Calculations on KTlBr4 [#19] with r²SCAN+rVV10 yield a density of 4.72 g/cm³, an energy above competing phases of -25 meV/atom and a cohesive energy of 2.61 eV/atom.
Calculations on beta-LiPb with r²SCAN yield a density of 8.01 g/cm³, a cohesive energy of 2.52 eV/atom and a states at Fermi level of 0.324 per eV per atom.
With r²SCAN, we obtain for Co7Ni2Al [P2/m] a density of 8.33 g/cm³, an energy above competing phases of 84 meV/atom, a cohesive energy of 4.67 eV/atom and a states at Fermi level of 0.76 per eV per atom.
With r²SCAN, we obtain for Cd2Zn3O5 [Pmn21] a density of 6.72 g/cm³, an energy above competing phases of 21 meV/atom, a cohesive energy of 3.54 eV/atom and a states at Fermi level of 0.01 per eV per atom.
Calculations on Mn3Hg [P-4m2] with r²SCAN yield a density of 9.14 g/cm³, an energy above competing phases of 68 meV/atom, a cohesive energy of 2.47 eV/atom and a states at Fermi level of 0.49 per eV per atom.
With r²SCAN, we obtain for TiCrB4 [#191] a density of 4.85 g/cm³, an energy above competing phases of 14 meV/atom, a cohesive energy of 6.19 eV/atom and a states at Fermi level of 0.28 per eV per atom.
Calculations on Ba3ScRhBi4 [#12] with r²SCAN yield a density of 7.50 g/cm³, an energy above competing phases of 75 meV/atom, a cohesive energy of 3.67 eV/atom and a states at Fermi level of 0.41 per eV per atom.
With r²SCAN, we obtain for Mn4NiCu4 [#139] a density of 7.76 g/cm³, a cohesive energy of 3.72 eV/atom and a states at Fermi level of 0.472 per eV per atom.
With r²SCAN, we obtain for A15 Cr a density of 7.54 g/cm³, a cohesive energy of 3.13 eV/atom and a states at Fermi level of 0.457 per eV per atom. As measured, it has a density of 7.152 g/cm³ (Cr3Si type). As measured, Cr (Im-3m) has a cohesive energy of 4.1 eV per atom (0 K).
Calculations on InRuO4 [Pbcn] with r²SCAN yield a density of 6.64 g/cm³, an energy above competing phases of 1 meV/atom and a cohesive energy of 4.71 eV/atom.
With r²SCAN, we obtain for Sr5O4 [#139] a density of 4.05 g/cm³, an energy above competing phases of 269 meV/atom and a cohesive energy of 4.64 eV/atom.
With r²SCAN+U, we obtain for Cu3AlO6 [C2/m] a density of 5.35 g/cm³, an energy above competing phases of 124 meV/atom and a states at Fermi level of 0.07 per eV per atom.
With r²SCAN+rVV10, we obtain for TlGaSe2 [I-4m2] a density of 6.97 g/cm³, an energy above competing phases of 46 meV/atom and a cohesive energy of 3.33 eV/atom. In experiments on TlGaSe2 (C2/c), the density is 6.34 g/cm³ (single crystal, 293 K).
With r²SCAN, we obtain for La3LuO6 [#146] a density of 6.96 g/cm³, an energy above competing phases of 62 meV/atom and a cohesive energy of 6.99 eV/atom.
Calculations on Gd6WO12 [#148] with r²SCAN yield a density of 8.18 g/cm³, an energy above competing phases of -19 meV/atom and a cohesive energy of 7.00 eV/atom.
With r²SCAN, we obtain for CsAgI2 [Cmcm] a density of 4.93 g/cm³, an energy above competing phases of 18 meV/atom and a cohesive energy of 2.57 eV/atom.
With r²SCAN, we obtain for InS [#58] a density of 4.91 g/cm³, an energy above competing phases of -37 meV/atom and a cohesive energy of 3.38 eV/atom. Measurements on it find a density of 5.18 g/cm³.
Calculations on Mg6Ga2O9 [#166] with r²SCAN yield a density of 4.14 g/cm³ and a cohesive energy of 5.12 eV/atom.
With r²SCAN, we obtain for Sr2NiGa5Si [#47] a density of 5.63 g/cm³, an energy above competing phases of 42 meV/atom, a cohesive energy of 3.51 eV/atom and a states at Fermi level of 0.35 per eV per atom.
Calculations on Ni2MnGeO6 [#146] with r²SCAN+U yield a density of 5.92 g/cm³ and an energy above competing phases of 16 meV/atom.
Calculations on CaCrMoO4 [#59] with r²SCAN+U yield a density of 4.75 g/cm³ and an energy above competing phases of 56 meV/atom.
With r²SCAN+U, we obtain for Li6Ni3Fe5CrO15 [#15] a density of 4.91 g/cm³ and an energy above competing phases of 10 meV/atom.
With r²SCAN+rVV10, we obtain for Li5AgHg3Sb4 [#215] a density of 7.13 g/cm³, an energy above competing phases of 2 meV/atom, a cohesive energy of 2.27 eV/atom and a states at Fermi level of 0.04 per eV per atom.
With r²SCAN, we obtain for LiMnC [#57] a density of 3.81 g/cm³, an energy above competing phases of 60 meV/atom, a cohesive energy of 4.17 eV/atom and a states at Fermi level of 0.08 per eV per atom.
Calculations on Bi2FePdO6 [#2] with r²SCAN+U+rVV10 yield a density of 7.69 g/cm³ and an energy above competing phases of 171 meV/atom.
Calculations on Fe5Be6Zn2 [#166] with PBEsol yield a density of 6.27 g/cm³, an energy above competing phases of 88 meV/atom and a states at Fermi level of 0.54 per eV per atom.
Calculations on ScSbS3 [P21/m] with r²SCAN+rVV10 yield a density of 3.97 g/cm³, an energy above competing phases of 67 meV/atom and a cohesive energy of 4.45 eV/atom.
Calculations on NaCdAs [#189] with r²SCAN yield a density of 5.25 g/cm³, an energy above competing phases of 51 meV/atom, a cohesive energy of 2.13 eV/atom and a states at Fermi level of 0.02 per eV per atom.
With r²SCAN, we obtain for BaIn2O4 [#227] a density of 6.36 g/cm³, an energy above competing phases of 65 meV/atom and a cohesive energy of 4.69 eV/atom.
Calculations on FeScGeSe5 [#11] with r²SCAN+rVV10 yield a density of 4.85 g/cm³, an energy above competing phases of 49 meV/atom and a cohesive energy of 4.14 eV/atom.
Calculations on MgGeN2 [#166] with r²SCAN yield a density of 5.51 g/cm³, an energy above competing phases of 251 meV/atom and a cohesive energy of 4.28 eV/atom. In the lab, MgGeN2 (Pna21) shows a density of 4.41 g/cm³ (X-ray density, X-ray powder diffraction).
With r²SCAN, we obtain for Li2MgCdHfO5 [#5] a density of 6.35 g/cm³, an energy above competing phases of 80 meV/atom and a cohesive energy of 5.22 eV/atom.